Computed values

- OH⁻/N(CH3)4⁺-driven aqueous cleavage of the Si-O bond in the SiO_xN_y model cluster Si(NH2)(OH)2-OSiH3, reactants plus 3 explicit H2O, preformed etchant complex conc. 1 M, associative mechanism: ωB97M-V/C-PCM//B3LYP-D4 (remark: this method missed its lab check; in ωB97M-V/SMD it lies below a neighboring minimum, so is no barrier from that side) Gibbs energy ΔG of transition state 3 (hydrogen transfer step) with respect to infinitely separated reactants at 25 °C -7.4 kJ mol⁻¹
- the aqueous cleavage of the Si-O bond of Si(CH2CH2CF3)(OH)2-OSiH3 (a cluster model of a low-k film or a silane's monolayer) by HF with H3O⁺, 3 further explicit waters, etchant at 1 mol/L, its parts already together, associative path: LC-ωPBE-D3(BJ)/SMD//B3LYP-D4 (remark: this method missed its lab check; in ωB97M-V/SMD it lies below a neighboring minimum, so is no barrier from that side) Gibbs energy ΔG of transition state 3 (hydrogen transfer step) with respect to infinitely separated reactants at 25 °C 49.3 kJ mol⁻¹
- H2PO4⁻-mediated cleavage of the Si-O bond of Si(OH)3-OH in water, associative pathway, 3 additional explicit waters, etchant concentration 1 mol/L: LC-ωPBE-D3(BJ)/SMD//B3LYP-D4 (remark: this method missed its lab check) G_rel of the 3rd TS (Si-O bond-breaking step, T = 25 °C, zero at isolated reactants) 54.0 kJ mol⁻¹
- H3O⁺-assisted cleavage of the Si–N bond of Si(NHSiH3)2(OH)-NHSiH3 (a Si3N4 model cluster) by H3PO4 in water, reactants plus 3 explicit H2O, preformed etchant complex conc. 1 M, associative mechanism: ωB97M-V/SMD//B3LYP-D4 (remark: this method missed its lab check) G_rel of the 3rd TS (Si-N bond-breaking step, T = 25 °C, zero at isolated reactants) 10.2 kJ mol⁻¹, Gibbs free energy of the product complex relative to the separated reactants at 25 °C -27.8 kJ mol⁻¹
- aqueous-phase scission of the scandium–oxygen bond in Sc(OH)F(H2O)-OSc(OH)2(H2O) (a molecular model for Sc2O3) by the HF2⁻ ion, 3 extra explicit H2O, [etchant] = 1 M, incoming ligand coordinates to the metal first: r2SCAN-D4/SMD//B3LYP-D4 (remark: this method missed its lab check; in ωB97M-V/SMD it lies below a neighboring minimum, so is no barrier from that side; includes the metal's uptake of water; the metal may hold too few waters; forms with a further bridge, which can be much lower, were left out) ΔG(separated reactants → TS3) at 25 °C with 2 H transfers in TS3 -119.5 kJ mol⁻¹